## Cs3K3H4F2 [C2, no. 5]
r2SCAN+D3(BJ)-ATM+SOC results
remark: doubtful: the cell and its end members may not have kept one structure
energy of mixing ΔE_mix (reference states: K3H2F and Cs3H2F, both in space group Immm): 24.36 meV/atom